Within ωB97X-D3(BJ), gaseous Hf(OMe)3(OSiMe3)⁻ (doublet, anion of: trimethoxo(trimethylsiloxo)hafnium) (remark: the ion is at best metastable) is found to have a Hirshfeld charge on Hf of 0.52 e, a minimum Hirshfeld charge of any OMe ligand of -0.35 e, a maximum Hirshfeld group charge q(OMe) of an individual methoxo ligand of -0.33 e, a Hirshfeld q(OSiMe3) of -0.49 e, a Hf Hirshfeld spin population of 0.84 and a min. Hirshfeld spin population of one OCH3 group of 0.03.
Within ωB97X-D3(BJ), gaseous HfCl3(hmds) (name: (bis(trimethylsilyl)amido)trichlorohafnium) is found to have a Hirshfeld charge on Hf of 0.66 e, a lowest Hirshfeld partial charge on any Cl atom of -0.21 e, a highest net charge on an individual chlorine atom from Hirshfeld population analysis of -0.17 e and a net Hirshfeld charge on the bis(trimethylsilyl)amide (HMDS) ligand of -0.08 e.